First-principles data

When YPt2Zn9 (space group I41/amd, no. 141) is calculated with r²SCAN, the Drude plasma frequency is 3.14 eV, the v_F,rms is 3.75 ×10⁵ m/s, the ρ·λ is 21.0 ×10⁻¹⁶ Ω m², the smallest principal plasma frequency is 2.78 eV, the largest intraband plasma frequency is 3.30 eV and the ρλ along the most favorable axis is 19.9 ×10⁻¹⁶ Ω m². We ran r²SCAN+rVV10 on La8IrAs3Te4 (space group R-3m, no. 166) and found that its Drude plasma frequency is 1.78 eV, its v_F,rms is 2.73 ×10⁵ m/s, its ρ·λ is 49.9 ×10⁻¹⁶ Ω m², its smallest principal plasma frequency is 1.74 eV, its largest intraband plasma frequency is 1.86 eV and its ρλ along the most favorable axis is 46.0 ×10⁻¹⁶ Ω m². We ran r²SCAN on Ca3Au4Sb2 (space group C2/m) and found that its Drude plasma frequency is 3.43 eV, its v_F,rms is 7.01 ×10⁵ m/s, its ρ·λ is 31.1 ×10⁻¹⁶ Ω m², its smallest principal plasma frequency is 0.85 eV, its largest intraband plasma frequency is 4.46 eV and its ρλ along the most favorable axis is 19.2 ×10⁻¹⁶ Ω m². We ran r²SCAN+rVV10 on Y8As3TeSe4 (space group R-3m, no. 166) and found that its Drude plasma frequency is 3.75 eV, its v_F,rms is 6.20 ×10⁵ m/s, its ρ·λ is 23.1 ×10⁻¹⁶ Ω m², its smallest principal plasma frequency is 3.62 eV, its largest intraband plasma frequency is 4.00 eV and its ρλ along the most favorable axis is 20.3 ×10⁻¹⁶ Ω m². When ScZrAg4 (space group P4/mmm, no. 123) is calculated with r²SCAN, the Drude plasma frequency is 2.92 eV, the v_F,rms is 4.59 ×10⁵ m/s, the ρ·λ is 28.6 ×10⁻¹⁶ Ω m², the smallest principal plasma frequency is 1.44 eV, the largest intraband plasma frequency is 3.43 eV and the ρλ along the most favorable axis is 21.3 ×10⁻¹⁶ Ω m². When FeRhIrZn (space group F-43m, no. 216) is calculated with r²SCAN, the Drude plasma frequency is 5.33 eV, the v_F,rms is 6.79 ×10⁵ m/s, the ρ·λ is 12.8 ×10⁻¹⁶ Ω m² and the current spin polarization is 69 %. We ran r²SCAN on Sc3PdAl2 (space group P4/mmm, no. 123) and found that its Drude plasma frequency is 3.57 eV, its v_F,rms is 4.77 ×10⁵ m/s, its ρ·λ is 19.2 ×10⁻¹⁶ Ω m², its smallest principal plasma frequency is 3.11 eV, its largest intraband plasma frequency is 3.78 eV and its ρλ along the most favorable axis is 16.8 ×10⁻¹⁶ Ω m². When Y8MgC4 (space group C2/m, no. 12) is calculated with r²SCAN, the Drude plasma frequency is 1.59 eV, the v_F,rms is 2.11 ×10⁵ m/s, the ρ·λ is 45.4 ×10⁻¹⁶ Ω m², the smallest principal plasma frequency is 0.94 eV, the largest intraband plasma frequency is 2.32 eV and the ρλ along the most favorable axis is 23.3 ×10⁻¹⁶ Ω m². We ran r²SCAN on Ti4TaMo (space group C2/m) and found that its Drude plasma frequency is 3.14 eV, its v_F,rms is 2.31 ×10⁵ m/s, its ρ·λ is 13.0 ×10⁻¹⁶ Ω m², its smallest principal plasma frequency is 2.96 eV, its largest intraband plasma frequency is 3.33 eV and its ρλ along the most favorable axis is 11.2 ×10⁻¹⁶ Ω m². When Co5SiB2 (space group I4/mcm, no. 140) is calculated with r²SCAN, the Drude plasma frequency is 3.52 eV, the v_F,rms is 3.54 ×10⁵ m/s, the ρ·λ is 16.7 ×10⁻¹⁶ Ω m², the smallest principal plasma frequency is 3.37 eV, the largest intraband plasma frequency is 3.60 eV and the ρλ along the most favorable axis is 16.6 ×10⁻¹⁶ Ω m². We ran r²SCAN on Sc4Rh2ZnGa (space group R-3m, no. 166) and found that its Drude plasma frequency is 4.41 eV, its v_F,rms is 5.39 ×10⁵ m/s, its ρ·λ is 14.6 ×10⁻¹⁶ Ω m², its smallest principal plasma frequency is 4.40 eV, its largest intraband plasma frequency is 4.41 eV and its ρλ along the most favorable axis is 14.5 ×10⁻¹⁶ Ω m². When La6MgZn5 (space group Immm, no. 71) is calculated with r²SCAN, the Drude plasma frequency is 3.35 eV, the v_F,rms is 3.47 ×10⁵ m/s, the ρ·λ is 17.2 ×10⁻¹⁶ Ω m², the smallest principal plasma frequency is 3.16 eV, the largest intraband plasma frequency is 3.66 eV and the ρλ along the most favorable axis is 14.3 ×10⁻¹⁶ Ω m².